Crystal & System & Functional & Remark & Result \\
\hline
amorphous InGaZnO4 (a-InGaZnO4) & Zn atom (bonded to 4 O; 2.60 Å from the defect) at an O vacancy holding one H (charge +1; as H on metal; the missing O was bonded to 2 Ga and 2 Zn; nearest metals Zn at 1.7 Å, Ga at 1.7 Å, Ga at 2.3 Å, Zn at 2.6 Å and Zn at 3.6 Å) & LAK on r2SCAN geometries & such values missed their lab check; a learned potential made the glass & ⁶⁷Zn quadrupole coupling C_Q (eQV_zz/h) 41.9 MHz \\
amorphous In-Ga-Zn oxide (In:Ga:Zn = 1:1:2) & Zn atom (bonded to 4 O; 3.30 Å from the defect) at interstitial H (charge -1; as H on metal; nearest metals Ga at 1.6 Å, Zn at 2.1 Å, Zn at 3.0 Å, In at 3.2 Å and Zn at 3.3 Å) & r2SCAN & such values missed their lab check; a learned potential made the glass; usually not the lowest form at this charge; includes a lasting rearrangement of the glass & ⁶⁷Zn quadrupole coupling C_Q (eQV_zz/h) 13.0 MHz; EFG asymmetry parameter η 0.79 \\